First-principles data

At the r2SCAN+U level, ZnNiHfO4 [Imma] shows a principal component of the electric field gradient at the zinc site of -2.48 ×10²¹ V/m², a Zn-site field-gradient asymmetry parameter of 0.24, a Zn quadrupolar coupling constant C_Q (absolute value) of 7.33 MHz, a highest nuclear quadrupole resonance frequency of zinc of 2.17 MHz, a principal component of the electric field gradient at the nickel site of 3.03 ×10²¹ V/m² and a Ni-site field-gradient asymmetry parameter of 0.10.
At the r2SCAN+rVV10 level, orthorhombic CsSr2PuCl8 [Pmmm] shows a magnitude of m_s(Pu) with SOC of 4.61 Bohr magnetons and a net spin magnetisation including spin-orbit coupling of 4.85 μB per formula unit.